{"compound": "Be4FeGe", "space_group": "F-43m, #216", "system": "fixed Be4FeSi cell", "method": "PET-OMat-S (machine-learned potential)", "bulk elastic modulus [GPa]": 195}
{"compound": "Ga6AlN3As4", "space_group": "R3m, #160", "method": "PBEsol", "formation energy from the elements [eV per atom]": -0.16}
{"compound": "Mg2Au2Ga", "space_group": "Immm, #71", "system": "ε_biax = +1% in the (010) plane", "method": "r2SCAN", "density of states N(E) averaged over approximately EF ± 0.2 eV [states/eV per atom]": 0.267, "strain-induced change in total energy [meV atom⁻¹]": 1.309, "⟨σ∥⟩ (tension positive) [GPa]": 1.103}
{"compound": "WCo2Ni", "space_group": "I-4m2, #119", "method": "RPA@PBEsol", "remark": "doubtful: it includes the strain energy of another functional's geometry", "formation energy from the elements [eV per atom]": 0.05}
{"compound": "BeCu2SnSe4", "space_group": "Ama2, #40", "method": "PBEsol", "remark": "doubtful: it relaxed to a cell whose proportions differ from the given one's by over 8%", "formation energy from the elements [eV per atom]": -0.32}
{"compound": "PbSc2ZrO6", "space_group": "R32", "method": "SevenNet-0 (machine-learned potential)", "atomic volume [Å3/atom]": 13.2}
{"compound": "C18H22P2O4", "space_group": "P-1", "method": "r2SCAN+D3(BJ)", "calculated min. direct gap [eV]": 3.414}
{"compound": "Co3Fe", "space_group": "P6_3/mmc, #194", "method": "EAM (force field)", "atomic volume [Å3/atom]": 11.2}
{"compound": "Sr3SiO", "space_group": "Pm-3m", "system": "on the lattice of Ca3SiO", "method": "WC", "density of states N(E) averaged over approximately EF ± 0.2 eV [states/eV per atom]": 0.042}
{"compound": "Ca4CdPb2", "space_group": "R-3m, #166", "method": "PET-MAD-S 1.6 (machine-learned potential)", "atomic volume [Å3/atom]": 31.9}
{"compound": "Pb2Zn3SeTe4", "space_group": "I4mm, #107", "method": "MACE-MPA-0 (machine-learned potential)", "atomic volume [Å3/atom]": 29.4}
{"compound": "Au3Ga", "space_group": "Pnma, #62", "method": "r2SCAN", "remark": "doubtful: it includes the strain energy of another functional's geometry", "formation energy from the elements [eV per atom]": -0.11}
{"compound": "Nb4Pd3", "space_group": "P6/mmm, #191", "method": "r2SCAN+D3(BJ)-ATM", "atomic volume [Å3/atom]": 16.5}
{"compound": "Xe", "space_group": "P6_3/mmc, #194", "method": "SCAN+rVV10", "atomic volume [Å3/atom]": 57.7}
{"compound": "Cu2ZrTe3", "space_group": "Imm2, #44", "system": "pressure: 2 GPa", "method": "PBEsol", "calculated bandgap energy [eV]": 0.21}
{"compound": "NaAlSe2", "space_group": "I-42d, #122", "system": "-1.6% [110] uniaxial strain", "method": "PBEsol", "conduction-band effective mass [mₑ]": 0.21}
{"compound": "Mg2ZnO3", "space_group": "I4/mmm, #139", "system": "ε_biax = +0.5% in the (100) plane", "method": "LDA", "remark": "doubtful", "hole effective mass mh* harmonically averaged over directions [mₑ]": 0.804}
{"compound": "GaIn3N3As", "space_group": "P3m1, #156", "method": "SCAN+rVV10", "atomic volume [Å3/atom]": 16.9}
{"compound": "ScCuV2O7", "space_group": "C2, #5", "method": "HSE06", "ρ [g/cc]": 3.730, "average nearest-neighbor distance ⟨dNN⟩ [Å]": 1.763, "cell length a [Å]": 7.068, "unit-cell edge length b [Å]": 8.414, "unit-cell edge length c [Å]": 5.013, "lattice angle β of the conventional cell [deg]": 105.7}
{"compound": "Rh3VAs4", "space_group": "Pm, #6", "method": "LDA", "net magnetization [μ_B/atom]": 0.07}
{"compound": "β-O", "system": "pressure: 0.5 GPa", "method": "LDA", "remark": "doubtful: the pseudopotential, basis or grid may have caused an error", "atomic volume [Å3/atom]": 14.1}
{"compound": "NpCu4Al8", "space_group": "I4/mmm, #139", "system": "ε_biax = +4.5% in the (001) plane", "method": "r2SCAN", "density of states N(E) averaged over approximately EF ± 0.4 eV [states/eV per atom]": 0.455, "spin polarization P close to the Fermi level [%]": 36.94, "strain-induced change in total energy [meV atom⁻¹]": 44.12, "⟨σ∥⟩ (tension positive) [GPa]": 9.273}
{"compound": "Co2In3", "space_group": "P-3m1, #164", "method": "PBEsol", "atomic volume [Å3/atom]": 17.1}
{"compound": "Heusler MnCo2Si", "system": "+2.4% (001) biaxial strain, out-of-plane dimension fixed", "method": "HSE06", "density of states N(E) averaged over approximately EF ± 0.2 eV [states/eV per atom]": 0.268, "spin polarization P close to the Fermi level [%]": 28.03, "largest single-site spin moment (m_max) [μ_B]": 3.529, "experiment": "unstrained MnCo2Si (L21, Fm-3m): ordered moment = 3.6 μB (for Mn)"}
{"compound": "NbRh2", "space_group": "I4/mmm, #139", "method": "PBEsol", "density of states N(E) averaged over approximately EF ± 0.2 eV [states/eV per atom]": 1.062, "average vF [10⁵ m/s]": 4.507, "polycrystalline shear modulus in the Voigt-Reuss-Hill approximation [GPa]": 92.27, "VRH Young's modulus [GPa]": 246.3, "elastic stiffness constant C11 [GPa]": 408.9, "elastic stiffness constant C12 [GPa]": 128.0}
{"compound": "CuIn3Sb2Te2", "space_group": "P-4m2, #115", "method": "PBE0", "remark": "doubtful: the run may have ended in a false, metastable or unconverged electronic or spin state", "calculated bandgap energy [eV]": 0.00}
{"compound": "InBr", "space_group": "Cmcm, #63", "system": "ε_biax = -4.5% in the (010) plane", "method": "AM05", "lowest optical-branch frequency at the BZ center (negative for an imaginary mode) [cm-1]": 27.41}
{"compound": "Zn3S2Se", "space_group": "P63mc", "system": "at 2 GPa", "method": "evGW@r2SCAN", "calculated min. direct gap [eV]": 3.480, "median photon energy hν for optical transitions [eV]": 7.927}
{"compound": "NaGeO", "space_group": "I4/mmm, #139", "method": "MACE-MPA-0 (machine-learned potential)", "remark": "without LO-TO splitting", "ω_max(Γ) [cm-1]": 706}
{"compound": "SnZn4Te5", "space_group": "R-3m, #166", "method": "r2SCAN", "density of states N(E) averaged over approximately EF ± 0.2 eV [states/eV per atom]": 0.139}
{"compound": "CaPbZn2O2S2", "space_group": "P3m1, #156", "method": "rev-vdW-DF2", "elastic stiffness constant C13 [GPa]": 49.00, "elastic stiffness constant C33 [GPa]": 103.7, "elastic stiffness constant C44 [GPa]": 30.64, "ν (Hill average)": 0.310, "speed of sound (longitudinal, polycrystalline) [km s⁻¹]": 4.606, "isotropic aggregate VS [km s⁻¹]": 2.417}
{"compound": "HgO", "space_group": "P3221", "method": "HSE06+D3", "calculated min. direct gap [eV]": 2.812}